DFT results

Task: estimate the r2SCAN+U result for the V2Ba3O7(0 0 1) surface (I4/mmm, tetragonal) (outermost layer BaO, subsurface VO2, from the bulk band edges) (remark: The ionisation energy lies outside the usual range, so it may be wrong).
Answer: electron affinity 0.96 eV

Q: What does r2SCAN with HSE06 band edges give for a vacancy on the Te sublattice in AlScTeO6 (P-31c, trigonal) (remark: further charges may be stable)?
A: The unpaired electrons (charge +4) is 0.00, the unpaired electrons (charge +2) is 2, the unpaired electrons (charge +1) is 1, the unpaired electrons (charge 0) is 0.00, the unpaired electrons (charge -1) is 1 and the unpaired electrons (charge -2) is 0.00.